Simulation summary

* wurtzite gallium(III) nitride [P6_3mc], S(N)-F(i) pair, charge 0, atom: Ga with 3 N at 1.92 to 1.93 Å and 1 S at 2.28 Å, 2.3 Å from the defect: r2SCAN meta-GGA Ga Bader charge q (ground state) 1.55 e, defect-induced change in the Bader charge on gallium -0.06 e
* bare a-InGaZnO4 surface, Ga atom (in C2H6Ga; bonded to 2 C, and to 2 O of the surface) of reacted GaMe3 (split into C2H6Ga (on O) and CH3 (on Ga)), coverage 0.86 per nm²: r²SCAN on r²SCAN+rVV10 geometries (remark: one small patch, and a learned potential made the glass; other products may be lower) ground-state QTAIM charge of Ga 1.48 e, Bader charge of Ga with the core hole (hole charge included) 1.80 e, extra electrons in the adsorbate's Bader volumes with the core hole relative to the ground state (overestimate of charge transfer) 0.27
* ZB gallium(III) arsenide, Cl(As) defect, charge +2: r2SCAN meta-GGA Bader atomic charge at a single Ga site (distance to defect centre: 2.7 Å) 0.73 e, average Bader charge of 3 Ga atoms 2.8 Å from the defect center 0.71 e, average Bader charge of 9 As atoms 4.0 Å from the defect center -0.65 e, average Bader charge of 3 As atoms 4.1 Å from the defect center -0.65 e
* β-gallia, Sn(Ga)-Vac(O) pair, charge +1, on the O site with 3 Ga at 1.84 to 1.94 Å and the Ga site with 4 O at 1.84 to 1.87 Å, atom: Ga with 5 O at 1.91 to 2.03 Å, 2.1 Å from the defect: r2SCAN meta-GGA Ga Bader charge q (ground state) 1.90 e, defect-induced change in the Bader charge on gallium -0.10 e
* one excess Ga atom in methyl-terminated silicate glass (SiCOH) having 2 methyl groups per 3 Si atoms, charge 0, mean over cells' lowest sites: r2SCAN meta-GGA (remark: the glass is a bond-switching model) Q_B(Ga) 0.11 e, total magnetic moment 1 μB
* 3C-gallium(III) phosphide, O(P) defect, charge -1: r2SCAN meta-GGA average Bader charge of 2 Ga atoms 1.9 Å from the defect center 1.03 e, Bader atomic charge at a single Ga site (distance to defect centre: 2.1 Å) 0.83 e, Bader atomic charge at a single Ga site (distance to defect centre: 2.9 Å) 0.55 e, average Bader charge of 3 P atoms 3.3 Å from the defect center -0.79 e, average Bader charge of 2 P atoms 3.6 Å from the defect center -0.81 e, Bader atomic charge at a single Ga site (distance to defect centre: 3.8 Å) 0.79 e
* clean (100)-oriented TiN surface, Ga atom (bonded to 3 C, and to N of the surface) of intact adsorbed GaEt3, coverage 0.86 per nm²: r²SCAN on r²SCAN+rVV10 geometries (remark: the hole is probably overscreened in this small cell) Bader charge of Ga with the core hole (hole charge included) 1.47 e, extra electrons in the adsorbate's Bader volumes with the core hole relative to the ground state (overestimate of charge transfer) 0.47